Simulation summary

1. Ba$_2$Ni$_5$Sn$_4$ (C2/m, monoclinic): DFT-r2SCAN volume-normalised absorption cross-section of a small spherical particle in water over 400–700 nm 22 μm²/μm³, volume-normalised absorption cross-section of a small spherical particle in water over 700–1350 nm 7.7 μm²/μm³
2. RaNi2(AsO4)2 (R-3): r²SCAN+U total magnetic moment per atom 0.00 μB/atom
3. Y$_3$CoGa (C2/m, monoclinic): DFT-r2SCAN DOS at E$_F$ 0.58 per eV per atom
4. Sc$_2$Co$_5$GaB$_2$ (P4/mbm, tetragonal): DFT-r2SCAN cell volume per atom 11.1 A^3/atom
5. CuSeO$_3$ (cupric selenite) (P$\bar{1}$, triclinic): r²SCAN+U Weiss temperature θ$_W$ -42 K
6. Cs2InCrCl6 (Fm-3m): r²SCAN+U+rVV10 shifted to the HSE06 gap α at 589 nm (direct transitions only) 38 per μm, theoretical maximum power conversion efficiency of a 0.5 μm thick solar cell from direct absorption 27.8 %
7. TaRhAu$_2$ (I$\bar{4}$m2, tetragonal): DFT-r2SCAN interband imaginary permittivity ε″ at 3 eV 23, interband imaginary permittivity ε″ at 5 eV 9.5
8. TaCoGe (Pnma, orthorhombic): DFT-r2SCAN bulk modulus 233 GPa
9. K$_3$CeTa$_2$O$_9$ (P$\bar{3}$m1, trigonal): DFT-r2SCAN net spin magnetisation including spin-orbit coupling 1.00 μB per formula unit
10. CoNi12Ge3 (P4/mmm): DFT-r2SCAN avg. Bader vol. (Co) 10.3 Å^3, avg. Bader vol. (Ni) 10.6 Å^3, avg. Bader vol. (Ge) 12.3 Å^3
11. Ca$_2$Pt$_4$Al$_3$ (Cmce, orthorhombic): DFT-r2SCAN Ca 3d projected DOS at the Fermi level (states/eV per Ca atom) 0.27, Pt 5d projected DOS at the Fermi level (states/eV per Pt atom) 0.17, Al 3p projected DOS at the Fermi level (states/eV per Al atom) 0.35
12. BaAg$_3$Si$_2$ (C2/m, monoclinic): DFT-r2SCAN spectral width of the indefinite-permittivity range 0.00 eV, interband ε$_2$ averaged over 800–2500 nm 24
13. PrGdOs$_2$P$_2$O$_2$ (P4mm, tetragonal): DFT-r2SCAN formation enthalpy -2.00 eV/atom
14. CoRuS$_2$ (P$\bar{4}$m2, tetragonal): r²SCAN+rVV10 average net Bader charge per Co atom 0.47 e, average net Bader charge per Ru atom 0.46 e, average net Bader charge per S atom -0.46 e
15. Sr$_2$Hf$_3$O$_8$ (C2/m, monoclinic): GW (G₀W₀@r²SCAN) computed E$_{gap}$ 6.75 eV
16. Ac2O2Te (I4/mmm): r²SCAN shifted to the HSE06 gap n(E ⊥ c) at 589 nm 2.55, refractive index along the c axis at 589 nm 2.39
17. MgZr$_3$Ir$_4$ (R$\bar{3}$m, rhombohedral): DFT-r2SCAN absolute local spin moment on Ir including SOC 0.31 μ_B, net spin magnetisation including spin-orbit coupling 1.24 μB per formula unit
18. Y6AgSe5 (C2/m): DFT-r2SCAN minimum Ag–Y interatomic distance 2.87 angstrom, minimum Y–Se interatomic distance 2.89 angstrom
19. Ti$_3$V$_3$Ir$_2$ (Pmm2, orthorhombic): DFT-r2SCAN C11 390 GPa, C12 133 GPa, C13 150 GPa, C22 349 GPa, C23 124 GPa, C33 324 GPa
20. Ca2Pt2AsP (Pmc21): DFT-r2SCAN cell volume per atom 20.5 A^3/atom
21. RuCuZn (P4/nmm, tetragonal): DFT-r2SCAN electric field gradient (EFG) V$_{zz}$ at copper nuclei 0.55 ×10²¹ V/m², asymmetry parameter of the electric field gradient at Cu 0.00, size of the Cu NMR quadrupolar coupling C$_Q$ 2.92 MHz, max. NQR freq. (Cu) 1.46 MHz, electric field gradient (EFG) V$_{zz}$ at zinc nuclei -0.65 ×10²¹ V/m², asymmetry parameter of the electric field gradient at Zn 0.00
22. Ni$_9$Ge$_2$S$_2$ (I$\bar{4}$m2, tetragonal): DFT-HSE06 computed E$_{gap}$ 0.00 eV
23. RhIr$_5$ (P4/mmm, tetragonal): DFT-r2SCAN bulk modulus 363 GPa
24. ScMg$_5$ (P4/mmm, tetragonal): DFT-r2SCAN formation enthalpy -0.02 eV/atom